Simulation summary

When SnSiSe4 [F-43m] is calculated with MACE-MPA-0 (machine-learned potential), the lowest zone-center optical phonon frequency (negative if imaginary) is -101.4 cm-1.

We ran SevenNet-0 (machine-learned potential) on Y2Al5BN8 [P3m1] and found that its lowest zone-center optical phonon frequency (negative if imaginary) is -142.9 cm-1.

When CdHg5Te6 (cadmium mercury telluride) [Pm] is calculated with Stillinger-Weber (force field), the lowest zone-center optical phonon frequency (negative if imaginary) is 32.81 cm-1.

When Li4PbSe2I2 [P4/mmm] is calculated with MACE-MPA-0 (machine-learned potential), the lowest zone-center optical phonon frequency (negative if imaginary) is 15.09 cm-1.